First-principles data

- molybdenum ditelluride, atomically thin sheet: SCAN valence band maximum below the vacuum level 4.99 eV
- ScInS3, atomically thin sheet: HSEsol valence band maximum below the vacuum level 7.12 eV
- GeBi2Te4, atomically thin sheet, isotropic in-plane strain of +3%: DFT (PBEsol) (remark: doubtful) valence band maximum below the vacuum level 5.44 eV
- SnS2, sheet: DFT (r2SCAN) valence band maximum below the vacuum level 7.13 eV